| crystal | space group | theory | heat of formation [eV/atom] |
|---|---|---|---|
| Tl₃InCl₆ | #147 | HSEsol | -1.1 |